First-principles data

1. amorphous InGaZnO4 (cooled at 270 K/ps), In atom (with a share of the trapped electrons; neighbours O at 2.07, 2.30 and 2.56 Å; H at 2.07 Å; nearest metal In at 2.84 Å; 1.93 Å from the defect) at an O vacancy holding one H (charge -1; as H on metal; the missing O was bonded to 2 In and 1 Zn; nearest metals In at 1.9 Å, In at 2.0 Å, In at 2.6 Å, Ga at 3.2 Å and Ga at 3.3 Å): r2SCAN ΔSCF (remark: not checked against measurements; a learned potential made the glass; metals trap two of the electrons, and in HSE06 such forms are almost never as stable as charge +1; includes a lasting rearrangement of the glass; without the cell's charged background, about 0.2 eV higher per unit of positive charge) core-electron binding energy shift ΔCEBE of In 3d from the In mean in the defect-free film -0.15 eV
2. amorphous InGaZnO_x (In/Ga/Zn molar ratio 2/1/1), In atom (neighbours O at 2.03, 2.06, 2.23, 2.29, 2.31 and 2.35 Å; nearest metal Zn at 2.99 Å; 2.68 Å from the defect) at interstitial H (charge +1; as a hydroxyl; nearest metals In at 2.7 Å, In at 2.7 Å, In at 2.8 Å, In at 3.2 Å and Ga at 3.4 Å): HSE06 ΔSCF on r2SCAN geometries (remark: not checked against measurements; a learned potential made the glass; without the cell's charged background, about 0.2 eV higher per unit of positive charge) core-electron binding energy shift ΔCEBE of In 3d from the In mean in the defect-free film 0.25 eV
3. amorphous InGaZnO_x (In/Ga/Zn molar ratio 2/3/1), In atom (with a share of the trapped electrons; neighbours O at 2.19, 2.21, 2.22 and 2.33 Å; nearest metal In at 3.25 Å; 2.2 Å from the defect) at an O vacancy (charge 0; the missing O was bonded to 2 In and 1 Ga; nearest metals In at 2.2 Å, In at 2.3 Å, Ga at 2.9 Å, In at 3.0 Å and Zn at 3.4 Å): HSE06 ΔSCF on r2SCAN geometries (remark: not checked against measurements; a learned potential made the glass; it may ionize in a larger cell) core-electron binding energy shift ΔCEBE of In 3d from the In mean in the defect-free film -1.38 eV
4. amorphous InGaZnO_x (In/Ga/Zn molar ratio 3/1/2), In atom (neighbours O at 2.05, 2.06, 2.19, 2.30 and 2.32 Å; nearest metal Zn at 2.94 Å), defect-free, quenched sample 1: HSE06 ΔSCF on r2SCAN geometries (remark: not checked against measurements; a learned potential made the glass) core-electron binding energy shift ΔCEBE of In 3d from the In mean in the defect-free film 0.29 eV
5. non-crystalline In2O3, In atom (with a share of the trapped electrons; neighbours O at 2.07, 2.08 and 2.16 Å; nearest metal In at 3.05 Å; 1.76 Å from the defect) at an O vacancy (charge 0; the missing O was bonded to 4 In; nearest metals In at 1.8 Å, In at 2.2 Å, In at 2.9 Å, In at 3.0 Å and In at 3.1 Å): HSE06 ΔSCF on r2SCAN geometries (remark: not checked against measurements; a learned potential made the glass; it may ionize in a larger cell; includes a lasting rearrangement of the glass) core-electron binding energy shift ΔCEBE of In 3d from the In mean in the defect-free film -0.98 eV
6. amorphous In-Zn oxide (In:Zn = 1:3), In atom (neighbours O at 2.09, 2.13, 2.19, 2.20 and 2.28 Å; H at 2.00 Å; nearest metal Zn at 2.82 Å; 2.0 Å from the defect) at interstitial H (charge -1; as H on metal; nearest metals In at 2.0 Å, In at 2.1 Å, Zn at 2.4 Å, Zn at 2.6 Å and Zn at 2.7 Å): r2SCAN ΔSCF (remark: not checked against measurements; a learned potential made the glass; usually not the lowest form at this charge; without the cell's charged background, about 0.2 eV higher per unit of positive charge) core-electron binding energy shift ΔCEBE of In 3d from the In mean in the defect-free film -0.37 eV
7. amorphous In-Ga-Zn oxide (In:Ga:Zn = 10:1:1), In atom (neighbours O at 2.09, 2.11, 2.19 and 2.24 Å; H at 1.85 Å; nearest metal In at 3.25 Å; 1.85 Å from the defect) at an O vacancy holding one H (charge +1; as H on metal; the missing O was bonded to 4 In; nearest metals In at 2.2 Å, In at 2.2 Å, In at 2.5 Å, In at 3.1 Å and Zn at 3.4 Å): LAK ΔSCF on r2SCAN geometries (remark: not checked against measurements; a learned potential made the glass; without the cell's charged background, about 0.2 eV higher per unit of positive charge) core-electron binding energy shift ΔCEBE of In 3d from the In mean in the defect-free film 0.21 eV
8. amorphous In-Ga oxide (In:Ga = 1:1), In atom (neighbours O at 2.00, 2.05 and 2.14 Å; H at 1.71 Å; nearest metal In at 3.19 Å; 1.71 Å from the defect) at interstitial H (charge -1; as H on metal; nearest metals In at 1.7 Å, In at 2.0 Å, Ga at 3.2 Å, Ga at 3.5 Å and In at 3.5 Å): HSE06 ΔSCF on r2SCAN geometries (remark: not checked against measurements; a learned potential made the glass; usually not the lowest form at this charge; includes a lasting rearrangement of the glass; without the cell's charged background, about 0.2 eV higher per unit of positive charge) core-electron binding energy shift ΔCEBE of In 3d from the In mean in the defect-free film -0.01 eV
9. amorphous InGaZnO_x (In/Ga/Zn molar ratio 4/2/3), In atom (with a share of the trapped electrons; neighbours O at 2.18, 2.19, 2.20 and 2.30 Å; nearest metal In at 3.03 Å; 1.41 Å from the defect) at an O vacancy holding one H (charge -1; as H on metal; the missing O was bonded to 1 In, 1 Ga and 2 Zn; nearest metals In at 1.4 Å, In at 2.1 Å, In at 2.1 Å, Zn at 3.0 Å and Ga at 3.4 Å): r2SCAN ΔSCF (remark: not checked against measurements; a learned potential made the glass; metals trap two of the electrons, and in HSE06 such forms are almost never as stable as charge +1; without the cell's charged background, about 0.2 eV higher per unit of positive charge) core-electron binding energy shift ΔCEBE of In 3d from the In mean in the defect-free film -0.42 eV
10. amorphous In-Ga-Zn oxide (In:Ga:Zn = 1:2:1), In atom (neighbours O at 2.04, 2.13, 2.25 and 2.40 Å; H at 1.78 Å; nearest metal Ga at 3.05 Å; 1.78 Å from the defect) at interstitial H (charge -1; as H on metal; nearest metals In at 1.8 Å, In at 2.6 Å, In at 3.2 Å, In at 3.4 Å and Ga at 3.4 Å): LAK ΔSCF on r2SCAN geometries (remark: not checked against measurements; a learned potential made the glass; usually not the lowest form at this charge; without the cell's charged background, about 0.2 eV higher per unit of positive charge) core-electron binding energy shift ΔCEBE of In 3d from the In mean in the defect-free film 0.22 eV
11. amorphous InGaZnO_x (In/Ga/Zn molar ratio 4/1/1), In atom (with a share of the trapped electrons; neighbours O at 2.25, 2.25, 2.30 and 2.39 Å; nearest metal In at 3.01 Å; 3.86 Å from the defect) at interstitial H (charge -1; as a hydroxyl; nearest metals Ga at 2.5 Å, Zn at 2.7 Å, In at 2.7 Å, Zn at 3.1 Å and In at 3.2 Å): r2SCAN ΔSCF (remark: not checked against measurements; a learned potential made the glass; it may ionize in a larger cell; metals trap two of the electrons, and in HSE06 such forms are almost never as stable as charge +1; without the cell's charged background, about 0.2 eV higher per unit of positive charge) core-electron binding energy shift ΔCEBE of In 3d from the In mean in the defect-free film -0.37 eV
12. amorphous InGaZnO_x (In/Ga/Zn molar ratio 5/1/6), In atom (with a share of the trapped electrons; neighbours O at 2.18, 2.19 and 2.21 Å; nearest metal Zn at 2.62 Å; 5.62 Å from the defect) at interstitial H (charge -1; as a hydroxyl; nearest metals Zn at 2.3 Å, Zn at 2.3 Å, Zn at 2.5 Å, In at 2.6 Å and Ga at 2.7 Å): LAK ΔSCF on r2SCAN geometries (remark: not checked against measurements; a learned potential made the glass; it may ionize in a larger cell; metals trap two of the electrons, and in HSE06 such forms are almost never as stable as charge +1; includes a lasting rearrangement of the glass; without the cell's charged background, about 0.2 eV higher per unit of positive charge) core-electron binding energy shift ΔCEBE of In 3d from the In mean in the defect-free film -0.59 eV
13. indium zinc oxide (amorphous, 2 In per 1 Zn), In atom (with a share of the trapped electrons; neighbours O at 2.10, 2.17, 2.20, 2.22 and 2.28 Å; nearest metal In at 2.94 Å; 3.91 Å from the defect) at interstitial H (charge -1; as a hydroxyl; nearest metals In at 2.6 Å, Zn at 2.7 Å, In at 2.7 Å, In at 2.7 Å and Zn at 2.8 Å): r2SCAN ΔSCF (remark: not checked against measurements; a learned potential made the glass; it may ionize in a larger cell; metals trap two of the electrons, and in HSE06 such forms are almost never as stable as charge +1; without the cell's charged background, about 0.2 eV higher per unit of positive charge) core-electron binding energy shift ΔCEBE of In 3d from the In mean in the defect-free film -0.53 eV
14. a-Al2O3/a-In3GaZn2O8 stack, In atom (bonded to 5 O at 2.05 to 2.17 Å; 2.2 Å from the defect's centre; 1.1 Å into the amorphous In3GaZn2O8 from the interface) at an O vacancy (charge +2; 0.1 Å into the amorphous In3GaZn2O8 from the interface) in a stack: PBEsol ΔSCF on HSE06 geometries (remark: atoms' shifts narrowly missed their lab check; one small model of the interface; includes a wider rearrangement of the stack; atoms move off their sites) core-level shift (CLS) of In 3d from its mean binding energy inside the pristine (defect-free) amorphous In3GaZn2O8 0.35 eV, initial-state component of the In 3d binding-energy shift, referenced to the average peak position inside the pristine a-In3GaZn2O8 0.19 eV, In 3d final-state shift, referenced to the mean peak position in the interior of the pristine amorphous In3GaZn2O8 0.16 eV
15. indium zinc oxide (amorphous, 1 In per 1 Zn), In atom (neighbours O at 2.08, 2.09, 2.11, 2.13 and 2.16 Å; nearest metal Zn at 3.12 Å; 2.65 Å from the defect) at interstitial H (charge +1; as a hydroxyl; nearest metals Zn at 2.4 Å, In at 2.5 Å, Zn at 2.6 Å, In at 2.7 Å and Zn at 2.7 Å): r2SCAN ΔSCF (remark: not checked against measurements; a learned potential made the glass; includes a lasting rearrangement of the glass; without the cell's charged background, about 0.2 eV higher per unit of positive charge) core-electron binding energy shift ΔCEBE of In 3d from the In mean in the defect-free film 0.20 eV
16. amorphous InGaZnO_x (In/Ga/Zn molar ratio 3/2/1), In atom (neighbours O at 2.10, 2.16, 2.17 and 2.21 Å; H at 1.81 Å; nearest metal In at 3.26 Å; 1.81 Å from the defect) at an O vacancy holding two H (charge 0; as two H on metals; the missing O was bonded to 2 In, 1 Ga and 1 Zn; nearest metals Zn at 1.9 Å, Ga at 2.1 Å, In at 2.5 Å, In at 3.1 Å and In at 3.6 Å): HSE06 ΔSCF on r2SCAN geometries (remark: not checked against measurements; a learned potential made the glass) core-electron binding energy shift ΔCEBE of In 3d from the In mean in the defect-free film -0.26 eV
17. indium zinc oxide (amorphous, 1 In per 2 Zn), In atom (neighbours O at 2.08, 2.13, 2.14, 2.20 and 2.24 Å; nearest metal Zn at 2.88 Å), defect-free, quenched sample 2: LAK ΔSCF on r2SCAN geometries (remark: not checked against measurements; a learned potential made the glass) core-electron binding energy shift ΔCEBE of In 3d from the In mean in the defect-free film 0.14 eV
18. amorphous In-Ga-Zn oxide (In:Ga:Zn = 1:1:2), In atom (with a share of the trapped electrons; neighbours O at 2.18, 2.19, 2.31 and 2.32 Å; nearest metal In at 2.89 Å; 3.76 Å from the defect) at interstitial H (charge -1; as a hydroxyl; nearest metals Ga at 2.3 Å, Zn at 2.4 Å, Zn at 2.5 Å, Zn at 2.5 Å and In at 3.1 Å): LAK ΔSCF on r2SCAN geometries (remark: not checked against measurements; a learned potential made the glass; it may ionize in a larger cell; metals trap two of the electrons, and in HSE06 such forms are almost never as stable as charge +1; without the cell's charged background, about 0.2 eV higher per unit of positive charge) core-electron binding energy shift ΔCEBE of In 3d from the In mean in the defect-free film -0.65 eV
19. amorphous InGaZnO_x (In/Ga/Zn molar ratio 2/1/2), In atom (with a share of the trapped electrons; neighbours O at 2.12, 2.19, 2.39 and 2.42 Å; nearest metal In at 3.10 Å; 1.85 Å from the defect) at an O vacancy (charge 0; the missing O was bonded to 3 In; nearest metals In at 1.8 Å, In at 1.9 Å, In at 2.5 Å, In at 3.2 Å and Zn at 3.5 Å): r2SCAN ΔSCF (remark: not checked against measurements; a learned potential made the glass) core-electron binding energy shift ΔCEBE of In 3d from the In mean in the defect-free film -0.52 eV
20. amorphous In-Ga-Zn oxide (In:Ga:Zn = 2:1:3), In atom (with a share of the trapped electrons; neighbours O at 2.05, 2.27, 2.29 and 2.58 Å; nearest metal Zn at 2.59 Å; 4.78 Å from the defect) at an O vacancy holding one H (charge -1; as H on metal; the missing O was bonded to 2 In and 2 Zn; nearest metals Zn at 1.9 Å, In at 1.9 Å, Zn at 2.3 Å, In at 2.6 Å and Zn at 3.7 Å): LAK ΔSCF on r2SCAN geometries (remark: not checked against measurements; a learned potential made the glass; it may ionize in a larger cell; metals trap two of the electrons, and in HSE06 such forms are almost never as stable as charge +1; without the cell's charged background, about 0.2 eV higher per unit of positive charge) core-electron binding energy shift ΔCEBE of In 3d from the In mean in the defect-free film -0.46 eV
21. amorphous InGaZnO_x (In/Ga/Zn molar ratio 3/1/1), In atom (with a share of the trapped electrons; neighbours O at 2.06, 2.27, 2.27 and 2.65 Å; nearest metal Ga at 2.91 Å; 3.59 Å from the defect) at interstitial H (charge -1; as a hydroxyl; nearest metals Ga at 2.4 Å, Zn at 2.7 Å, Ga at 2.8 Å, Zn at 2.8 Å and Zn at 3.0 Å): HSE06 ΔSCF on r2SCAN geometries (remark: not checked against measurements; a learned potential made the glass; it may ionize in a larger cell; metals trap two of the electrons, and in HSE06 such forms are almost never as stable as charge +1; includes a lasting rearrangement of the glass; without the cell's charged background, about 0.2 eV higher per unit of positive charge) core-electron binding energy shift ΔCEBE of In 3d from the In mean in the defect-free film -0.88 eV
22. amorphous InGaZnO_x (In/Ga/Zn molar ratio 2/2/1), In atom (neighbours O at 2.12, 2.16, 2.21, 2.41, 2.50 and 2.55 Å; H at 1.92 Å; nearest metal Ga at 2.97 Å; 1.92 Å from the defect) at interstitial H (charge -1; as H on metal; nearest metals In at 1.9 Å, In at 2.0 Å, Ga at 2.8 Å, Ga at 3.0 Å and In at 3.3 Å): r2SCAN ΔSCF (remark: not checked against measurements; a learned potential made the glass; usually not the lowest form at this charge; without the cell's charged background, about 0.2 eV higher per unit of positive charge) core-electron binding energy shift ΔCEBE of In 3d from the In mean in the defect-free film -0.02 eV
23. ZB indium(III) phosphide, point defect Zr_In, charge +1, atom: In with 4 P at 2.55 to 2.60 Å, 4.2 Å from the defect: PBEsol ΔSCF on r2SCAN geometries (remark: such values missed their lab check, which had only other elements; one k-point can split like atoms by about 0.3 eV) In 3d core-level shift relative to the perfect crystal 0.26 eV